* In3Ga3Sb2As3P (space group Cm): r²SCAN+D3(BJ)-ATM energy of mixing from In3Ga3Sb2P4 and In3Ga3Sb2As4 in the Cm structure 4.742 meV/atom
* In3Ga3Sb2As2P2 (space group Cm): LDA (remark: doubtful: it includes the strain energy of another functional's geometry) energy of mixing from In3Ga3Sb2P4 and In3Ga3Sb2As4 in the Cm structure -2.015 meV/atom